{"compound": "an N vacancy near the interface of Si3N4 on the polar faces of GaN", "system": "3.7 Å into the amorphous Si3N4 from interface 2, the N face, (000-1), of GaN against Si3N4, at a site bonded to 3 Si", "method": "TASK", "remark": "one site in one model; shallow levels aren't counted; includes a wider rearrangement of the stack", "stable charge state q at EF = EV (GaN) [e]": 3, "equilibrium charge state with EF at the conduction band edge of GaN [e]": -1}
{"compound": "entrance-channel complex of the gas-phase GaH2(C2H5) + BH3 → GaH3 + BH2CH2CH3 exchange reaction", "system": "singlet", "method": "PBE0-D3(BJ)//ωB97X-D3(BJ)", "remark": "not checked against measurements", "relative enthalpy ΔH at 298 K (isolated reactants taken as zero) [kJ/mol]": -161.5}
{"compound": "OH⁻-mediated Si–Si scission of Si(OH)3-Si(GeH3)3 (a cluster representing SiGe) in aqueous medium", "system": "3 further explicit waters, etchant at 1 mol/L, associative path", "method": "ωB97M-V/C-PCM//B3LYP-D4", "remark": "this method missed its lab check; in ωB97M-V/SMD it lies below a neighboring minimum, so is no barrier from that side", "ΔG(separated reactants → TS2) for Si–Si bond cleavage at 25 °C [kJ/mol]": -3.0}
{"compound": "β-carborundum", "system": "Au(Si) defect, 3C polytype, charge +1, spin 1, about C1 symmetry, nucleus: C with 3 Si at 1.86 to 1.90 Å and 1 Au at 2.10 Å, 3.46 Å from the atom with the most spin", "method": "DD-PBE0 on HSE06 geometries", "remark": "the ground state is unsure", "isotropic ¹³C hyperfine coupling constant [MHz]": 10.6, "b(¹³C) (where A∥ = a + 2b) [MHz]": 11.9, "spin-up minus spin-down electron count in the atom's Voronoi cell [electrons]": 0.271}